Computed values

compound	space group	system	theory	remark	result
SiO₂/4H-SiC(112̄0)	-	C atom (bonded to 1 H at 1.09 Å and 3 Si at 1.85 to 1.88 Å; bonded to the added H; 2.2 Å into the 4H-SiC from the interface) at a Si vacancy with added 2 H (charge -1; spin moment 1 μB; 2.1 Å into the 4H-SiC from the interface) in a stack	HSE06	one small model of the interface	carbon partial atomic charge (IAO scheme, ground state) -1.01 e
HfO₂-on-SiO₂ dielectric stack on the (110) surface of silicon	-	Si atom (bonded to 4 O at 1.62 to 1.63 Å; 4.4 Å from the defect's centre; 1.1 Å into the amorphous SiO2 from the Si/SiO2 interface at the channel's lower face) at interstitial H (charge -1; 0.6 Å into the amorphous SiO2 from the SiO2/HfO2 interface nearest the channel's lower face) in a stack	HSE06 ΔSCF	atoms' shifts narrowly missed their lab check; one small model of the interface; the frozen core made Si's shifts 12% too large in test molecules; includes this model's interface dipole	silicon 2p core-electron binding energy relative to its average inside the Si with the defect absent 3.12 eV
AlIr	Pm3̄m	He in an interstitial position (Heᵢ), most stable site, He next to 1 Al	r2SCAN	the real crystal is probably full of vacancies, unlike this ideal one	energy quantum of the softest of the three localised helium vibrations with the host held fixed 60 meV; second-lowest of the three local vibrational mode energies of He (host atoms fixed) 60 meV; highest vibrational mode energy ħω of He (host atoms fixed) 159 meV
polar orthorhombic ZrO₂ (space group Pca2_1) with 12.5% of the cations replaced by Sc and 6.25% by Mo	-	stress-free, one quasi-random Zr26Sc4Mo2O64 cell, single domain, axis 1 the long one and 3 along the polarization as counted from fluorite	r2SCAN+rVV10	not checked against measurements; uncertain, as one strain is very soft	piezoelectric charge coefficient (d33) -3.2 pm/V; piezoelectric charge coefficient (d31) -6.0 pm/V; piezoelectric charge coefficient (d32) -3.6 pm/V; piezoelectric charge coefficient (d15) -5.9 pm/V; piezoelectric charge coefficient (d24) 8.3 pm/V
ordered Hf₀.₅Zr₀.₅O₂	Pc	Y–vacancy complex (Y_Zr–V_O), polar orthorhombic phase, Hf and Zr in alternate (001) planes, charge 0, spin 1/2, on the O site with 1 Hf and 2 Zr at a mean 2.11 Å, about C1 symmetry, nucleus: Zr with 6 O at 2.01 to 2.25 Å, 3.59 Å from the atom with the most spin	PBEsol on HSE06 geometries	-	e²qQ/h (⁹¹Zr) -35.3 MHz; spin-up minus spin-down electron count in the atom's Voronoi cell 0.177 electrons
initially bare monoclinic HfO2(-111), after adding 5.3 HF per nm²	-	one impact of a neutral 25 eV Ar atom, incident along the normal, on a line that passes 1.68 Å from H 0.8 Å below the top and 1.51 Å from O 1.7 Å below the top, slab at 0 K, depths below the host's highest atom, negative above it	r2SCAN molecular dynamics	the total energy wasn't well conserved; one trajectory, not a mean	PE gain (t = 1.2 fs) -0.04 eV; PE gain (t = 7.1 fs) -0.06 eV; PE gain (t = 13 fs) 0.11 eV; PE gain (t = 18.9 fs) 1.37 eV; PE gain (t = 26.2 fs) 9.99 eV; PE gain (t = 31.7 fs) 19.44 eV
extra Be atom in fluorosilicate glass (SiOF) with 7% F	-	Fermi level at mid-gap	HSE06 on r2SCAN geometries	not checked against measurements; the glass is a bond-switching model; no lower charge was tried	energetically favored charge state 0.00 e
Ag at the Σ19 symmetric tilt GB with boundary plane (116) and tilt axis [11̄0] in bcc Mo	-	substituting for Mo, 3.27 solute atoms per nm²	PBEsol + Landauer transport	the same calculation in r2SCAN missed its lab check on pure metals' clean boundaries; may not be converged	excess specific resistance relative to the clean boundary 0.106 fΩ m²; specific resistance 0.926 fΩ m²; mean reflection coefficient for electrons 54.1 %; Landauer conductance per unit area 0.5847 ×10¹⁵ S/m²
cubic Y2O3	Ia-3	Cu on Y's site, charge -1, spin 1/2, on the Y site with 6 O at a mean 2.28 Å, about C1 symmetry	PBEsol on HSE06 geometries	-	net spin magnetization summed over all Cu sites 0.57 electrons; net spin magnetization summed over all O sites 0.41 electrons; net spin magnetization summed over all Y sites 0.02 electrons
the aqueous oxidation of the Si-Si bond of SiHF-Si on an edge of a ten-atom cage cut from silicon and capped with H, as on a (100) face (a cluster model of silicon) by ClO⁻	-	3 further explicit waters, etchant at 1 mol/L, multistep oxidation	ωB97M-V/C-PCM//B3LYP-D4	this method missed its lab check; the change with temperature is unreliable; only the oxidant's O transfer was searched, and its Cl transfer may be much faster	per-bond log10 TST rate (rate in s⁻¹) for 1 M etchant at T = 80 °C 5.7
amorphous In-Ga oxide (In:Ga = 1:2)	-	Ga atom (bonded to 5 O; 2.79 Å from the defect) at an O vacancy with one H 2.7 Å away (charge -1; as H on metal; the missing O was bonded to 1 In and 2 Ga; the metals nearest to the vacant site are Ga at 0.8 Å, In at 2.3 Å, Ga at 2.8 Å, Ga at 3.2 Å and Ga at 3.5 Å)	HSE06 on r2SCAN geometries	such values missed their lab check; a learned potential made the glass; metals trap two of the electrons, and in HSE06 such forms are almost never as stable as charge +1	⁷¹Ga QCC (C_Q) 9.0 MHz
MgZnO2 (Pmc21) with Mo on 3.12% of the Mg sites (6.6×10²⁰ cm⁻³)	-	ordered alloy, periodic array of neutral dopants, at the undoped r2SCAN lattice, site symmetry 1, no spin-orbit coupling	LAK on r2SCAN geometries	not checked against measurements; another form is close in energy, and other methods may prefer it	mean energy of the minority-spin Mo d level in the conduction band relative to the VBM 4.94 eV; lower band edge of the minority-spin Mo d states inside the conduction band, above EV 4.46 eV; upper edge of the minority-spin Mo d resonance in the conduction band relative to the VBM 6.00 eV; minority-spin Mo d-level occupancy in the CB 0.0 %; share on Mo of the minority-spin Mo d level in the conduction band 59 %
a-InGaZnO (In:Ga:Zn = 3:2:1)	-	O atom (bonded to 2 In and 2 Ga; 3.71 Å from the defect) at an O vacancy holding one H (charge +1; as H on metal; the missing O was bonded to 1 In, 1 Ga and 1 Zn; nearest metals Ga at 1.7 Å, In at 2.0 Å, Zn at 3.2 Å, Ga at 3.2 Å and In at 3.7 Å)	HSE06 on r2SCAN geometries	such values missed their lab check; a learned potential made the glass; includes a lasting rearrangement of the glass; the sign means little, as η is near 1	¹⁷O C_Q 2.28 MHz
amorphous indium zinc oxide with an atomic In:Zn ratio of 5:1	-	O atom (bonded to 4 In; 3.29 Å from the defect) at interstitial H (charge -1; as H on metal; nearest metals In at 1.9 Å, In at 2.0 Å, In at 2.9 Å, Zn at 3.1 Å and Zn at 3.4 Å)	HSE06 on r2SCAN geometries	such values missed their lab check; a learned potential made the glass; usually not the lowest form at this charge	¹⁷O C_Q 2.90 MHz
gas-phase reaction [AlMeCl2]2 → 2 AlMeCl2	-	-	a collision-limit estimate on PBE0-D3(BJ)	not checked against measurements	common logarithm of an upper bound on the high-pressure-limit rate constant in s⁻¹ at 200 °C 5.0; common logarithm of an upper bound on the high-pressure-limit rate constant in s⁻¹ at 300 °C 7.5; common logarithm of an upper bound on the high-pressure-limit rate constant in s⁻¹ at 400 °C 9.2
InAl3P4	P-43m	C on Al's site, an ordered alloy	HSE06	-	distance between C and its nearest neighbor P in the +1 charge state 1.98 Å; displacement of C from the lattice site in charge state +1 0.02 Å; distance between C and its nearest neighbor P in the 0 charge state 1.87 Å; displacement of C from the lattice site in charge state 0 0.56 Å; distance between C and its nearest neighbor P in the -1 charge state 1.83 Å; displacement of C from the lattice site in charge state -1 0.86 Å
bare Rh(111) slab	-	C atom (bonded to 3 H and Si; one of 2 alike) of intact adsorbed SiMe2Cl2, coverage 1.01 per nm²	r2SCAN on r2SCAN+rVV10 geometries	at best metastable, as a reacted form is lower	Bader effective charge of carbon in the ground state -0.79 e; initial-state C 1s CLS range over like atoms (max − min) 0.23 eV
alpha-quartz GeO₂	P3₁21	Hf–Si complex (Hf_Ge–Si_Ge), charge 0, C1 symmetry, atom: the defect's Si, with 4 O as neighbours	r2SCAN	-	on-site force constant along the stiffest axis (all other atoms fixed) 51.4 eV/Å²; second-largest eigenvalue of the single-atom Hessian (all other atoms frozen) 43.7 eV/Å²; lowest eigenvalue of the single-atom Hessian (all other atoms frozen) 42.7 eV/Å²
O/Pd(111) with 1.3 O atoms nm⁻² adsorbed on the originally clean surface	-	0.79 nm² cell	r2SCAN+rVV10	from a provisional projection; its electronic state is in doubt; r2SCAN+rVV10's magnetism here may be an artefact	baseline mean ICOHP per surviving Pd–Pd back bond, prior to modification, surface Pd that goes on to bond 1 added O -0.91 eV; ICOHP_avg,after of retained Pd–Pd back bonds for surface Pd coordinated by 1 added O -0.77 eV
a-HfOF₂	-	reaction Hf* + 4 F* + 4 Hacac(g) → Hf vacancy + Hf(acac)4(g) + 4 HF(g) at a top Hf atom (originally bonded to 6 F), 1.39 nm² cell	HSE06-D3(BJ)//r2SCAN+rVV10	r2SCAN+rVV10 missed its lab check on which materials etch; one site of one small amorphous model	total reaction energy per atom removed 2.60 eV
regular Ga atom (as a self-trapping site) near the interface of amorphous Al2O3 on amorphous InGa3Zn2O8	-	1.1 Å into the amorphous InGa3Zn2O8 from interface 1, at a site bonded to 4 O	TASK	one site in one model; shallow levels aren't counted	stable defect charge from VBM to CBM of amorphous InGa₃Zn₂O₈ 0.00 e
(101) face of α-cristobalite (SiO₂) bearing 4.9 single silanols (≡Si–OH) per square nanometre	-	reaction O-SiH3* + MeOH → O-SiH2(OMe)* + H2 (co-reactant's ligand exchange; following O-H* + SiH3(NiPr2) → O-SiH3* + HNiPr2; the grafted Si is bonded to one O of the surface), 1.63 nm² cell	rev-vdW-DF2//r2SCAN+rVV10	not checked against measurements	ΔE_ads of the pre-reaction complex (negative when bound) -0.77 eV; final-state energy with the by-product desorbed, referenced to the isolated reactants -1.27 eV; E(adsorbed products before desorption) − E(separated reactants) -1.33 eV; ΔE_des (gaseous product) 0.06 eV
a-Ga₂O₃	-	Ga atom (neighbours O at 1.84, 1.84, 1.92, 1.94 and 2.10 Å; nearest metal Ga at 2.91 Å; 4.92 Å from the defect) at an O vacancy holding one H (charge 0; as H on metal; the missing O was bonded to 3 Ga; nearest metals Ga at 1.9 Å, Ga at 2.1 Å, Ga at 2.3 Å, Ga at 3.1 Å and Ga at 3.1 Å)	HSE06 on r2SCAN geometries	a learned potential made the glass; this form is never the stable one in HSE06	atomic s spin population ρs in the PAW sphere 0.008 electrons; p spin population ρp inside the atom's PAW sphere 0.007 electrons; on-site d spin population (PAW sphere) 0.002 electrons
4H-SiC(0001) surface with each topmost Si atom terminated by one OH group	-	band of the Si-O stretch of OH bonded to Si (mixed with the bend of OH bonded to Si; motion of the slab's own bonds; 9 modes per cell) at the reacting site after the step O-H* + HfCl4 → O-HfCl3* + HCl, 1.0 nm² cell	PBEsol	an idealized termination; the product may have lower forms	average length of the stretching bonds 1.657 Å